DFT results

1. W4Mo5 (110) in No. 139, slab thickness = 13.3 Å: hybrid DFT (HSE06) calculated energy band gap 0.0 eV
2. MgCdZn3Te5 in Cm, (010) surface, 6.6 Å film: hybrid DFT (HSE06) calculated energy band gap 2.5 eV
3. Ag2CdSiTe4 (100) in No. 121, slab thickness = 9.4 Å: DFT (r2SCAN) calculated energy band gap 0.7 eV
4. Y6Sb5Se (010) in No. 12, slab thickness = 6.4 Å: hybrid DFT (HSE06) calculated energy band gap 0.0 eV